[r2SCAN+rVV10] restructured bare (0001)-oriented beta-Si3N4 surface after exchanging 2.7 × 10¹⁴ N atoms/cm² for 3 Cl apiece, removal of one surface atom as SiCl4(g), 1.50 nm^2 surface supercell (remark: not checked against measurements; a rebuilt layer, which a real surface needn't reach; an upper bound): E_rem, lowest value among the sites found, any ligands sourced from the surface = 3.63 eV
[rev-vdW-DF2//r2SCAN+rVV10] AlN(10-10), with one OH on each top Al and one H on each top N, after adsorbing 6.5 HF per nm², removal of one surface atom as NH3(g), 0.93 nm^2 surface supercell (remark: not checked against measurements; a rebuilt layer, which a real surface needn't reach; an upper bound; the starting surface has a lower form): E_rem, lowest value among the sites found, any ligands sourced from the surface = 0.46 eV
[rev-vdW-DF2//r2SCAN+rVV10] rearranged form of bare C54-TiSi2(001), after adsorbing 0.6 Cl per nm², removal of one surface atom as Ti(g), 1.57 nm^2 surface supercell (remark: not checked against measurements; a rebuilt layer, which a real surface needn't reach; an upper bound): E_rem, lowest value among the sites found, any ligands sourced from the surface = 7.18 eV
[r2SCAN+rVV10] initially bare Si0.5Ge0.5(100), with buckled dimers (p(2×2)), after adsorbing 6.5 Br per nm², removal of one surface atom as SiBr4(g), 1.23 nm^2 surface supercell (remark: not checked against measurements; an upper bound; one random arrangement of the alloy): E_rem, lowest value among the sites found, any ligands sourced from the surface = 4.16 eV
[RPBE//r2SCAN+rVV10] rearranged F-containing amorphous Al2O3 after adsorption of 5.4 HF/nm², removal of one surface atom as H2O(g), 1.11 nm^2 surface supercell (remark: not checked against measurements; a rebuilt layer, which a real surface needn't reach; an upper bound; one patch of a glass that a learned potential made): E_rem, lowest value among the sites found, any ligands sourced from the surface = 0.63 eV
[rev-vdW-DF2//r2SCAN+rVV10] Ag(111) + 20.8 Cl/nm² (adsorbed on the bare surface), removal of one surface atom as AgCl(g), 0.86 nm^2 surface supercell (remark: not checked against measurements; a rebuilt layer, which a real surface needn't reach; an upper bound): E_rem, lowest value among the sites found, any ligands sourced from the surface = 1.98 eV
[RPBE//r2SCAN+rVV10] HBr-adsorbed a-InGaZnO4 (1.7 HBr/nm², initially bare surface), removal of one surface atom as H2O(g), 1.16 nm^2 surface supercell (remark: not checked against measurements; a rebuilt layer, which a real surface needn't reach; an upper bound; one patch of a glass that a learned potential made): E_rem, lowest value among the sites found, any ligands sourced from the surface = 1.57 eV
[RPBE//r2SCAN+rVV10] (-111) surface of monoclinic HfO2, bare at first, then loaded with 6.9 HF per nm², removal of one surface atom as H2O(g), 1.31 nm^2 surface supercell (remark: not checked against measurements; a rebuilt layer, which a real surface needn't reach; an upper bound): E_rem, lowest value among the sites found, any ligands sourced from the surface = 0.81 eV
[rev-vdW-DF2//r2SCAN+rVV10] slab of Mo(110) with preadsorbed O (0.50 ML, 2×1 pattern, threefold hollow positions) and 14.3 Cl atoms subsequently adsorbed per nm², removal of one surface atom as MoCl2(g), 1.12 nm^2 surface supercell (remark: not checked against measurements; a rebuilt layer, which a real surface needn't reach; an upper bound): E_rem, lowest value among the sites found, any ligands sourced from the surface = 3.61 eV
[r2SCAN+rVV10] H-terminated Si(111) (one H per top Si atom) with 7.8 H per nm² replaced by F, removal of one surface atom as SiF4(g), 1.15 nm^2 surface supercell (remark: not checked against measurements; an upper bound): E_rem, lowest value among the sites found, any ligands sourced from the surface = 4.76 eV
[RPBE//r2SCAN+rVV10] initially bare RuAl(110), after adsorbing 12.0 S per nm², removal of one surface atom as Ru(g), 1.00 nm² cell (remark: not checked against measurements; a rebuilt layer, which a real surface needn't reach; an upper bound; r2SCAN+rVV10's magnetism here may be an artefact): E_rem, lowest value among the sites found, any ligands sourced from the surface = 5.95 eV
[r2SCAN+rVV10] initially bare cubic TaN(100), after replacing 7.8 N per nm² by O, removal of one surface atom as Ta(g), 0.77 nm^2 surface supercell (remark: not checked against measurements; a rebuilt layer, which a real surface needn't reach; an upper bound; the starting surface has a lower form): E_rem, lowest value among the sites found, any ligands sourced from the surface = 12.28 eV
[r2SCAN+rVV10] hydroxylated wurtzite ZnO(0001), with 5.6 bridging OH per nm², after adsorbing 5.5 HF per nm², removal of one surface atom as ZnF2(g), 1.08 nm² cell (remark: not checked against measurements; a rebuilt layer, which a real surface needn't reach; an upper bound; the polar slab has an unscreened field): E_rem, lowest value among the sites found, any ligands sourced from the surface = 4.40 eV
[RPBE//r2SCAN+rVV10] W(110) + 1.2 O/nm² (adsorbed on the bare surface), removal of one surface atom as W(g), 0.85 nm^2 surface supercell (remark: not checked against measurements; an upper bound): E_rem, lowest value among the sites found, any ligands sourced from the surface = 8.77 eV
[RPBE//r2SCAN+rVV10] initially bare TiN(100), after adsorbing 5.6 F per nm², removal of one surface atom as TiF4(g), 0.71 nm² cell (remark: not checked against measurements; an upper bound): E_rem, lowest value among the sites found, any ligands sourced from the surface = 2.82 eV
[r2SCAN+rVV10] restructured, fluorinated β-Ga2O3(010) surface bearing terminal and bridging fluorine, after uptake of 2.9 HF molecules per nm², removal of one surface atom as H2O(g), 1.37 nm^2 surface supercell (remark: not checked against measurements; a rebuilt layer, which a real surface needn't reach; an upper bound): E_rem, lowest value among the sites found, any ligands sourced from the surface = 1.65 eV
[r2SCAN+rVV10] Ru(0001) + 5.3 O/nm² (adsorbed on the bare surface), removal of one surface atom as RuO3(g), 0.76 nm^2 surface supercell (remark: not checked against measurements; an upper bound): E_rem, lowest value among the sites found, any ligands sourced from the surface = 9.84 eV
[RPBE//r2SCAN+rVV10] OH-bearing a-Ta2O5 + 4.7 HF(ads)/nm² in a rearranged geometry, removal of one surface atom as H2O(g), 1.27 nm^2 surface supercell (remark: not checked against measurements; a rebuilt layer, which a real surface needn't reach; an upper bound; one patch of a glass that a learned potential made): E_rem, lowest value among the sites found, any ligands sourced from the surface = 0.52 eV
[rev-vdW-DF2//r2SCAN+rVV10] Al(110) + 4.4 I/nm² (adsorbed on the bare surface), removal of one surface atom as AlI(g), 0.90 nm^2 surface supercell (remark: not checked against measurements; an upper bound): E_rem, lowest value among the sites found, any ligands sourced from the surface = 2.37 eV
[r2SCAN+rVV10] clean Rh(100) slab, removal of one surface atom as Rh(g), 1.15 nm^2 surface supercell (remark: not checked against measurements; an upper bound; its electronic state is in doubt): E_rem, lowest value among the sites found, any ligands sourced from the surface = 6.48 eV
[HSE06//r2SCAN+rVV10] rearranged amorphous SiO2 surface with free OH at an adsorbed HF coverage of 4.1 nm⁻², removal of one surface atom as SiF4(g), 1.45 nm^2 surface supercell (remark: not checked against measurements; a rebuilt layer, which a real surface needn't reach; an upper bound; one patch of a glass that a learned potential made): E_rem, lowest value among the sites found, any ligands sourced from the surface = 7.55 eV
[rev-vdW-DF2//r2SCAN+rVV10] Ni(111) + 14.4 S/nm² (adsorbed on the bare surface), removal of one surface atom as Ni(g), 0.62 nm^2 surface supercell (remark: not checked against measurements; a rebuilt layer, which a real surface needn't reach; an upper bound; its electronic state is in doubt): E_rem, lowest value among the sites found, any ligands sourced from the surface = 4.90 eV
[HSE06//r2SCAN+rVV10] 4H-SiC(0001), with one H on each top Si atom, after adsorbing 12.2 O per nm², removal of one surface atom as CO2(g), 0.98 nm² cell (remark: not checked against measurements; a rebuilt layer, which a real surface needn't reach; an upper bound; on the hexagonally stacked one of this polytype's two terraces): E_rem, lowest value among the sites found, any ligands sourced from the surface = 8.70 eV
[r2SCAN+rVV10] initially bare Au(100), after adsorbing 0.7 Br per nm², removal of one surface atom as Au(g), 1.34 nm² cell (remark: not checked against measurements; an upper bound): E_rem, lowest value among the sites found, any ligands sourced from the surface = 4.14 eV